First-principles data

According to HISS, VTi₄ZrN₆ [R3] has a density of states within about 0.4 eV of the Fermi level of 0.268 states/eV per atom.

At the BLYP level, SnGaAg [Fmmm] shows a density of states within about 0.2 eV of the Fermi level of 0.388 states/eV per atom.

At the DD-r2SCANH level, AsSBr [P-1] (P = 2 GPa) shows a calculated smallest direct gap of 2.084 eV.

At the PET-OMat-S (machine-learned potential) level, Mn2Fe [C2/c] shows an energy of formation of -0.02 eV per atom.